Task: estimate the HSE result for CsAg2Sc3Se6 in C2/m, No. 12.
Answer: calculated band-gap energy 1.83 eV

Task: estimate the r²SCAN result for IrSiTe in P2_1/c, No. 14.
Answer: avg. Bader charge (Ir) -1.16 e, avg. Bader charge (Si) 1.17 e and avg. Bader charge (Te) -0.01 e

Task: estimate the r²SCAN result for BaYPdS3 in Cmcm, No. 63.
Answer: mean atomic volume 23.5 Å³ per atom

Task: estimate the r²SCAN result for TiTa5Nb4 in P4/mmm, No. 123.
Answer: ΔE_f 0.02 eV atom⁻¹

Task: estimate the r²SCAN result for Cu2(PO4)(OH) in P21/c.
Answer: electron effective mass 11.00 m₀

Q: What does r²SCAN give for YAgAl3 in I4mm, No. 107 (remark: metallic, and in good metals electrons carry most of the heat)?
A: The Pugh's ratio B/G is 1.91, the v_l is 5.66 km/s, the shear-wave speed c_s is 3.14 km/s, the mean sound velocity v_m is 3.50 km/s, the characteristic Debye temperature Θ is 387 K and the κ_ph,min is 0.92 W m⁻¹ K⁻¹.

Task: estimate the r²SCAN result for WCo5Pt6 in Cmmm, No. 65.
Answer: calculated energy gap including spin-orbit interaction 0.00 eV

Experimentally, BaTiO3 (P4mm) has an electron mass of 6.5 m_e.
Q: What does r²SCAN give for BaTiO3 in P2_1/m, No. 11?
A: The electron effective mass is 3.00 m₀.

Q: What does r²SCAN give for ThPd2Ge2 in I4/mmm?
A: The V_zz(Th) is -2.20 ×10²¹ V/m², the η of the EFG at Th is 0.00, the magnitude of the Th quadrupole coupling constant is 166 MHz, the highest Th NQR frequency is 49.7 MHz, the V_zz(Pd) is 0.64 ×10²¹ V/m² and the η of the EFG at Pd is 0.00.

Task: estimate the r²SCAN result for FePdPtAu in P4mm, No. 99 (remark: metallic, and in good metals electrons carry most of the heat).
Answer: Pugh's ratio B/G 3.83, v_l 4.04 km/s, shear-wave speed c_s 1.78 km/s, mean sound velocity v_m 2.01 km/s, characteristic Debye temperature Θ 242 K and κ_ph,min 0.69 W m⁻¹ K⁻¹

Q: What does r²SCAN give for Sc2Rh2Zn15 in R-3m, No. 166?
A: The Sc 3d PDOS at E_F (states/eV/Sc atom) is 0.67, the Rh 4d PDOS at E_F (states/eV/Rh atom) is 0.41 and the Zn 3d PDOS at E_F (states/eV/Zn atom) is 0.007.

Q: What does r²SCAN+U+rVV10 give for CoMoO4Cl in P4/nmm, No. 129?
A: The closest Mo–O contact distance is 1.76 angstrom, the closest Co–O contact distance is 1.94 angstrom and the closest Co–Cl contact distance is 2.14 angstrom.